{"compound": "CsFeSe2", "space_group": "Immm", "system": "neutral Cs vacancy, 32-atom cell, from the pure elements", "method": "LDA", "remark": "doubtful: it includes the strain energy of another functional's geometry", "formation energy [eV]": 3.10}
{"compound": "MnCuCdAl", "space_group": "P4mm", "system": "(110) surface, 6.0 Å film", "method": "PBEsol", "mean distance to the nearest neighbour [Å]": 2.564, "distance between the film's outermost nuclei [Å]": 4.340, "shortest distance between two atoms [Å]": 2.453}